When Ba₂Ca₃Rh₂ [C2/m] is calculated with r²SCAN, the occupation n_5p per Ba atom is 6.0, the occupied Ba 5p band center relative to the Fermi level is -13.81 eV, the occupation n_4d per Rh atom is 9.1 and the occupied Rh 4d band center relative to the Fermi level is -1.61 eV. We ran r²SCAN on EuV2PoO8 [I-4m2] and found that its occupation n_5d per Eu atom is 1.0, its europium 5d band centre (filled states only, valence band top at zero) is -5.46 eV, its occupation n_4f per Eu atom is 6.6, its europium 4f band centre (filled states only, valence band top at zero) is -0.20 eV, its occupation n_3d per V atom is 2.9 and its vanadium 3d band centre (filled states only, valence band top at zero) is -5.87 eV. When Yb₂Pd₆In₁₃ [C2/m] is calculated with r²SCAN, the occupation n_5s per In atom is 1.0, the occupied In 5s band center relative to the Fermi level is -5.85 eV, the occupation n_5p per In atom is 2.0 and the occupied In 5p band center relative to the Fermi level is -3.43 eV. We ran r²SCAN on Rb₂Pb₃O₆ [C2/m] and found that its occupation n_2p per O atom is 5.0 and its oxygen 2p band centre (filled states only, valence band top at zero) is -2.48 eV. When TiCu₄ [Pnma] is calculated with r²SCAN, the occupation n_3d per Ti atom is 3.1, the occupied Ti 3d band center relative to the Fermi level is -2.24 eV, the occupation n_3d per Cu atom is 9.7 and the occupied Cu 3d band center relative to the Fermi level is -3.42 eV. When Na₂ZnSi [Cmcm] is calculated with r²SCAN, the occupation n_3d per Zn atom is 10, the occupied Zn 3d band center relative to the Fermi level is -7.55 eV, the occupation n_3p per Si atom is 4.0 and the occupied Si 3p band center relative to the Fermi level is -1.76 eV. We ran r²SCAN on Hf₄NbC₄ [I4/m] and found that its occupation n_5d per Hf atom is 2.8, its occupation n_4d per Nb atom is 3.9, its occupied Nb 4d band center relative to the Fermi level is -2.75 eV, its occupation n_2p per C atom is 3.3 and its occupied C 2p band center relative to the Fermi level is -3.37 eV. We ran r²SCAN on TiMnCo₂Rh₂Al₂ [P4̄m2] and found that its occupation n_4d per Rh atom is 8.4, its occupied Rh 4d band center relative to the Fermi level is -3.31 eV, its occupation n_3p per Al atom is 2.5 and its occupied Al 3p band center relative to the Fermi level is -3.61 eV. When hocartite (Ag₂FeSnS₄) is calculated with r²SCAN, the occupation n_5p per Sn atom is 1.9, the occupation n_3p per S atom is 4.8 and the sulfur 3p band centre (filled states only, valence band top at zero) is -3.72 eV. When Sr₂PaNpS₆ [P2₁/c] is calculated with r2SCAN+rVV10, the occupation n_3p per S atom is 4.7 and the sulfur 3p band centre (filled states only, valence band top at zero) is -3.00 eV. We ran r²SCAN on KLuO₂ [R3̄m] and found that its occupation n_3p per K atom is 6.0, its potassium 3p band centre (filled states only, valence band top at zero) is -12.65 eV, its occupation n_5d per Lu atom is 1.2, its lutetium 5d band centre (filled states only, valence band top at zero) is -2.22 eV, its occupation n_4f per Lu atom is 14 and its lutetium 4f band centre (filled states only, valence band top at zero) is -1.72 eV. When NaAcTi₂O₆ [Imm2] is calculated with r²SCAN, the occupation n_2p per O atom is 4.9 and the oxygen 2p band centre (filled states only, valence band top at zero) is -2.22 eV. We ran r²SCAN on La2MgPd3Al4 [P-4m2] and found that its occupation n_5d per La atom is 2.2, its occupied La 5d band center relative to the Fermi level is -2.03 eV, its occupation n_4f per La atom is 0.1, its occupied La 4f band center relative to the Fermi level is -1.59 eV, its occupation n_4d per Pd atom is 9.3 and its occupied Pd 4d band center relative to the Fermi level is -3.45 eV. We ran r²SCAN on Nb₁₄MoGa [P4/mmm] and found that its occupation n_4d per Nb atom is 4.2, its occupied Nb 4d band center relative to the Fermi level is -1.78 eV, its occupation n_4d per Mo atom is 5.2, its occupied Mo 4d band center relative to the Fermi level is -2.01 eV, its occupation n_4s per Ga atom is 1.1 and its occupied Ga 4s band center relative to the Fermi level is -7.12 eV. We ran r²SCAN on Ni₃CuBe₂ [P4/mmm] and found that its occupation n_3d per Ni atom is 8.9, its occupied Ni 3d band center relative to the Fermi level is -2.12 eV, its occupation n_3d per Cu atom is 9.7 and its occupied Cu 3d band center relative to the Fermi level is -2.88 eV. We ran r2SCAN+rVV10 on (NH₄)₂SnP₄O₁₃ [P1̄] and found that its occupation n_2p per N atom is 4.2, its nitrogen 2p band centre (filled states only, valence band top at zero) is -6.07 eV, its occupation n_1s per H atom is 0.5, its hydrogen 1s band centre (filled states only, valence band top at zero) is -6.19 eV, its occupation n_5s per Sn atom is 0.6 and its tin 5s band centre (filled states only, valence band top at zero) is -8.14 eV. When Fr2PaI6 [Fm-3m] is calculated with r2SCAN+rVV10, the occupation n_6d per Pa atom is 2.5, the occupation n_5f per Pa atom is 1.9, the protactinium 5f band centre (filled states only, valence band top at zero) is -0.96 eV, the occupation n_5p per I atom is 5.3 and the iodine 5p band centre (filled states only, valence band top at zero) is -2.68 eV. When La₂Ni₅Si₄ [Fmmm] is calculated with r²SCAN, the occupation n_5d per La atom is 2.3, the occupied La 5d band center relative to the Fermi level is -2.69 eV, the occupation n_4f per La atom is 0.2, the occupied La 4f band center relative to the Fermi level is -2.06 eV, the occupation n_3d per Ni atom is 8.9 and the occupied Ni 3d band center relative to the Fermi level is -2.33 eV. We ran r²SCAN on La2CdO2Se2 [P42/nmc] and found that its occupation n_2p per O atom is 4.7, its oxygen 2p band centre (filled states only, valence band top at zero) is -2.68 eV, its occupation n_4p per Se atom is 5.0 and its selenium 4p band centre (filled states only, valence band top at zero) is -1.59 eV. We ran r²SCAN on LiSmP4O12 [C2/c] and found that its occupation n_5d per Sm atom is 1.1, its samarium 5d band centre (filled states only, valence band top at zero) is -3.16 eV, its occupation n_3p per P atom is 1.1, its phosphorus 3p band centre (filled states only, valence band top at zero) is -5.36 eV, its occupation n_2p per O atom is 5.0 and its oxygen 2p band centre (filled states only, valence band top at zero) is -2.50 eV. We ran r²SCAN on Ba6IrCu2 [Pnnm] and found that its occupation n_5p per Ba atom is 6.0, its occupied Ba 5p band center relative to the Fermi level is -14.28 eV, its occupation n_5d per Ir atom is 8.9, its occupied Ir 5d band center relative to the Fermi level is -2.00 eV, its occupation n_3d per Cu atom is 9.9 and its occupied Cu 3d band center relative to the Fermi level is -2.92 eV. We ran r²SCAN on Zr₃PtAl₃ [Cmcm] and found that its occupation n_4d per Zr atom is 3.1, its occupied Zr 4d band center relative to the Fermi level is -1.62 eV, its occupation n_5d per Pt atom is 8.9, its occupied Pt 5d band center relative to the Fermi level is -4.19 eV, its occupation n_3p per Al atom is 2.3 and its occupied Al 3p band center relative to the Fermi level is -2.85 eV. When Ba₃FeGe₅O₁₄ [C2] is calculated with r2SCAN+U, the occupation n_5p per Ba atom is 5.9, the barium 5p band centre (filled states only, valence band top at zero) is -12.52 eV, the occupation n_3d per Fe atom is 6.2, the iron 3d band centre (filled states only, valence band top at zero) is -3.32 eV, the occupation n_4s per Ge atom is 0.5 and the germanium 4s band centre (filled states only, valence band top at zero) is -9.37 eV. We ran r2SCAN+rVV10 on Sc₅SnBi₄ [I4/m] and found that its occupation n_3d per Sc atom is 1.8, its occupied Sc 3d band center relative to the Fermi level is -1.57 eV, its occupation n_5s per Sn atom is 1.5, its occupied Sn 5s band center relative to the Fermi level is -7.01 eV, its occupation n_5p per Sn atom is 3.3 and its occupied Sn 5p band center relative to the Fermi level is -1.38 eV. When CaAl [Pbcm] is calculated with r²SCAN, the occupation n_3p per Al atom is 2.9 and the occupied Al 3p band center relative to the Fermi level is -1.82 eV. We ran r²SCAN on Sc₂HfRh₃ [P4/mmm] and found that its occupation n_3d per Sc atom is 1.8, its occupied Sc 3d band center relative to the Fermi level is -2.85 eV, its occupation n_5d per Hf atom is 2.9, its occupied Hf 5d band center relative to the Fermi level is -3.49 eV, its occupation n_4d per Rh atom is 8.4 and its occupied Rh 4d band center relative to the Fermi level is -3.24 eV. When ScH₂Br [R3̄m] is calculated with r2SCAN+rVV10, the occupation n_3d per Sc atom is 1.8, the scandium 3d band centre (filled states only, valence band top at zero) is -4.58 eV, the occupation n_1s per H atom is 1.2, the hydrogen 1s band centre (filled states only, valence band top at zero) is -5.40 eV, the occupation n_4p per Br atom is 5.3 and the bromine 4p band centre (filled states only, valence band top at zero) is -4.60 eV. We ran r2SCAN+U on Fe4O4(AsO4)3 [P-43m] and found that its occupation n_3d per Fe atom is 5.6, its iron 3d band centre (filled states only, valence band top at zero) is -5.64 eV, its occupation n_4s per As atom is 0.5, its arsenic 4s band centre (filled states only, valence band top at zero) is -8.90 eV, its occupation n_4p per As atom is 1.1 and its arsenic 4p band centre (filled states only, valence band top at zero) is -4.80 eV. When Ni3Pt4Sb [I4/mmm] is calculated with r²SCAN, the occupation n_3d per Ni atom is 8.8, the occupied Ni 3d band center relative to the Fermi level is -1.95 eV, the occupation n_5d per Pt atom is 9.0, the occupied Pt 5d band center relative to the Fermi level is -3.84 eV, the occupation n_5s per Sb atom is 1.6 and the occupied Sb 5s band center relative to the Fermi level is -10.74 eV. We ran r2SCAN+rVV10 on C12H26Br2CaN6O8 [P-1] and found that its occupation n_2p per C atom is 2.6, its carbon 2p band centre (filled states only, valence band top at zero) is -5.46 eV, its occupation n_2p per O atom is 4.9, its oxygen 2p band centre (filled states only, valence band top at zero) is -4.02 eV, its occupation n_2p per N atom is 3.7 and its nitrogen 2p band centre (filled states only, valence band top at zero) is -5.87 eV. When Na₂BeGeCl₆ [R3] is calculated with r2SCAN+rVV10, the occupation n_4s per Ge atom is 1.8, the germanium 4s band centre (filled states only, valence band top at zero) is -5.13 eV, the occupation n_4p per Ge atom is 1.7, the occupation n_3p per Cl atom is 5.5 and the chlorine 3p band centre (filled states only, valence band top at zero) is -2.48 eV. We ran r2SCAN+rVV10 on CH₈CuN₂O₅P₂ [C2/c] and found that its occupation n_2p per C atom is 1.6, its carbon 2p band centre (filled states only, valence band top at zero) is -6.99 eV, its occupation n_3p per P atom is 1.9, its phosphorus 3p band centre (filled states only, valence band top at zero) is -6.50 eV, its occupation n_2p per O atom is 5.0 and its oxygen 2p band centre (filled states only, valence band top at zero) is -4.08 eV.